First-principles data

Compound & Space group & Method & Result \\
\hline
tetragonal Rb2USCl5 & I4mm, No. 107 & r2SCAN+U & electrons per atom (filled shells, Rb 4p) 6.0; band centre from the valence band top (filled shells, Rb 4p) -9.65 eV; electrons per atom (filled shells, U 6d) 2.6; electrons per atom (filled shells, U 5f) 2.7; band centre from the valence band top (filled shells, U 5f) -0.81 eV; electrons per atom (filled shells, S 3p) 4.5 \\
orthorhombic ordered Mg1.5Zn4.5Au & Immm, No. 71 & r2SCAN & electrons per atom (filled shells, Au 5d) 9.8; band centre from the Fermi level (filled shells, Au 5d) -5.31 eV; electrons per atom (filled shells, Zn 3d) 10; band centre from the Fermi level (filled shells, Zn 3d) -7.83 eV \\
orthorhombic Pt2AuZn6 & Immm, No. 71 & r2SCAN & electrons per atom (filled shells, Pt 5d) 9.5; band centre from the Fermi level (filled shells, Pt 5d) -3.32 eV; electrons per atom (filled shells, Au 5d) 9.8; band centre from the Fermi level (filled shells, Au 5d) -5.08 eV; electrons per atom (filled shells, Zn 3d) 10; band centre from the Fermi level (filled shells, Zn 3d) -7.30 eV \\
tetragonal MgIn4Ga4 & I4/mmm, No. 139 & r2SCAN & electrons per atom (filled shells, In 5s) 1.2; band centre from the Fermi level (filled shells, In 5s) -4.86 eV; electrons per atom (filled shells, In 5p) 1.9; band centre from the Fermi level (filled shells, In 5p) -3.91 eV; electrons per atom (filled shells, Ga 4s) 1.3; band centre from the Fermi level (filled shells, Ga 4s) -5.08 eV \\
Ho(TeO3)Cl & Pnma & r2SCAN & electrons per atom (filled shells, Cl 3p) 5.6; band centre from the valence band top (filled shells, Cl 3p) -1.27 eV; electrons per atom (filled shells, O 2p) 4.9; band centre from the valence band top (filled shells, O 2p) -2.09 eV \\
tetragonal LaBi2O4Br & P4/mmm, No. 123 & r2SCAN & electrons per atom (filled shells, Bi 6p) 1.4; band centre from the valence band top (filled shells, Bi 6p) -3.26 eV; electrons per atom (filled shells, O 2p) 4.9; band centre from the valence band top (filled shells, O 2p) -2.02 eV; electrons per atom (filled shells, Br 4p) 5.6; band centre from the valence band top (filled shells, Br 4p) -1.45 eV \\
orthorhombic Mg2Pd3Au & Cmmm, No. 65 & r2SCAN & electrons per atom (filled shells, Pd 4d) 9.6; band centre from the Fermi level (filled shells, Pd 4d) -2.65 eV; electrons per atom (filled shells, Au 5d) 9.8; band centre from the Fermi level (filled shells, Au 5d) -4.48 eV \\
hexagonal Sc5MgIn3 & P63/mcm, No. 193 & r2SCAN & electrons per atom (filled shells, Sc 3d) 1.9; band centre from the Fermi level (filled shells, Sc 3d) -1.31 eV; electrons per atom (filled shells, In 5s) 1.3; band centre from the Fermi level (filled shells, In 5s) -5.89 eV; electrons per atom (filled shells, In 5p) 2.9; band centre from the Fermi level (filled shells, In 5p) -1.97 eV \\
C2H3CdCl2N3S & P21/c & r2SCAN+rVV10 & electrons per atom (filled shells, Cd 4d) 10; band centre from the valence band top (filled shells, Cd 4d) -6.84 eV; electrons per atom (filled shells, C 2p) 2.4; band centre from the valence band top (filled shells, C 2p) -5.72 eV; electrons per atom (filled shells, N 2p) 3.7; band centre from the valence band top (filled shells, N 2p) -4.97 eV \\
orthorhombic Ba2GeSe & Cmcm, No. 63 & r2SCAN+rVV10 & electrons per atom (filled shells, Se 4p) 5.4; band centre from the Fermi level (filled shells, Se 4p) -3.55 eV \\
triclinic C10H13N3O & P-1, No. 2 & r2SCAN+rVV10 & electrons per atom (filled shells, C 2p) 2.7; band centre from the valence band top (filled shells, C 2p) -5.52 eV; electrons per atom (filled shells, H 1s) 0.7; band centre from the valence band top (filled shells, H 1s) -5.94 eV; electrons per atom (filled shells, O 2p) 3.9; band centre from the valence band top (filled shells, O 2p) -6.08 eV \\
La4Ni2Cu5 & P2/m & r2SCAN & electrons per atom (filled shells, La 5d) 2.4; band centre from the Fermi level (filled shells, La 5d) -2.26 eV; electrons per atom (filled shells, La 4f) 0.2; band centre from the Fermi level (filled shells, La 4f) -1.90 eV; electrons per atom (filled shells, Ni 3d) 8.9; band centre from the Fermi level (filled shells, Ni 3d) -1.84 eV \\
rhombohedral Ba6Pt2Ag & R3, No. 146 & r2SCAN & electrons per atom (filled shells, Ba 5p) 6.0; band centre from the Fermi level (filled shells, Ba 5p) -14.32 eV; electrons per atom (filled shells, Pt 5d) 9.5; band centre from the Fermi level (filled shells, Pt 5d) -2.93 eV; electrons per atom (filled shells, Ag 4d) 9.9; band centre from the Fermi level (filled shells, Ag 4d) -5.06 eV \\
orthorhombic Ti3AgZn4 & Pmmm, No. 47 & r2SCAN & electrons per atom (filled shells, Ti 3d) 3.2; band centre from the Fermi level (filled shells, Ti 3d) -1.49 eV; electrons per atom (filled shells, Ag 4d) 9.8; band centre from the Fermi level (filled shells, Ag 4d) -5.26 eV; electrons per atom (filled shells, Zn 3d) 9.9; band centre from the Fermi level (filled shells, Zn 3d) -7.46 eV \\
orthorhombic Ta11W & Cmmm, No. 65 & r2SCAN & electrons per atom (filled shells, Ta 5d) 4.0; band centre from the Fermi level (filled shells, Ta 5d) -1.78 eV; electrons per atom (filled shells, W 5d) 5.0; band centre from the Fermi level (filled shells, W 5d) -1.96 eV \\
TiNb3Cr8 & P3m1 & r2SCAN & electrons per atom (filled shells, Ti 3d) 2.7; band centre from the Fermi level (filled shells, Ti 3d) -1.77 eV; electrons per atom (filled shells, Nb 4d) 4.2; band centre from the Fermi level (filled shells, Nb 4d) -2.33 eV; electrons per atom (filled shells, Cr 3d) 5.2; band centre from the Fermi level (filled shells, Cr 3d) -2.03 eV \\
UCuGe & P-6m2 & r2SCAN & electrons per atom (filled shells, Ge 4s) 1.3; band centre from the Fermi level (filled shells, Ge 4s) -8.77 eV; electrons per atom (filled shells, Ge 4p) 3.1; band centre from the Fermi level (filled shells, Ge 4p) -2.58 eV \\
orthorhombic Sr8Ca2Ag & Immm, No. 71 & r2SCAN & electrons per atom (filled shells, Ag 4d) 9.9; band centre from the Fermi level (filled shells, Ag 4d) -4.94 eV \\
monoclinic MnH2P3O10·2H2O & P2/c, No. 13 & r2SCAN+U+rVV10 & electrons per atom (filled shells, Mn 3d) 4.8; band centre from the valence band top (filled shells, Mn 3d) -3.59 eV; electrons per atom (filled shells, H 1s) 0.4; band centre from the valence band top (filled shells, H 1s) -7.54 eV; electrons per atom (filled shells, P 3p) 1.1; band centre from the valence band top (filled shells, P 3p) -6.52 eV \\
monoclinic MnAs2Te4 & C2/m, No. 12 & r2SCAN+rVV10 & electrons per atom (filled shells, Mn 3d) 5.4; band centre from the valence band top (filled shells, Mn 3d) -3.30 eV; electrons per atom (filled shells, As 4s) 1.9; band centre from the valence band top (filled shells, As 4s) -10.85 eV; electrons per atom (filled shells, As 4p) 3.0; band centre from the valence band top (filled shells, As 4p) -4.10 eV \\
tetragonal CrRh5Al4 & P4/mmm, No. 123 & r2SCAN & electrons per atom (filled shells, Cr 3d) 4.8; band centre from the Fermi level (filled shells, Cr 3d) -1.96 eV; electrons per atom (filled shells, Rh 4d) 8.5; band centre from the Fermi level (filled shells, Rh 4d) -3.29 eV; electrons per atom (filled shells, Al 3p) 2.0; band centre from the Fermi level (filled shells, Al 3p) -4.62 eV \\
ZnV2O4 & I41/a & r2SCAN+U & electrons per atom (filled shells, Zn 3d) 9.9; band centre from the valence band top (filled shells, Zn 3d) -5.96 eV; electrons per atom (filled shells, V 3d) 3.1; band centre from the valence band top (filled shells, V 3d) -2.35 eV; electrons per atom (filled shells, O 2p) 5.1; band centre from the valence band top (filled shells, O 2p) -4.54 eV \\
cubic LiY2Ir & Fm-3m, No. 225 & r2SCAN & electrons per atom (filled shells, Y 4d) 2.2; band centre from the Fermi level (filled shells, Y 4d) -1.92 eV; electrons per atom (filled shells, Ir 5d) 8.1; band centre from the Fermi level (filled shells, Ir 5d) -2.56 eV \\
tetragonal ScZr2ZnO & P4/mmm, No. 123 & r2SCAN & electrons per atom (filled shells, Sc 3d) 1.9; band centre from the Fermi level (filled shells, Sc 3d) -2.05 eV; electrons per atom (filled shells, Zr 4d) 3.2; band centre from the Fermi level (filled shells, Zr 4d) -1.95 eV; electrons per atom (filled shells, Zn 3d) 9.9; band centre from the Fermi level (filled shells, Zn 3d) -7.08 eV \\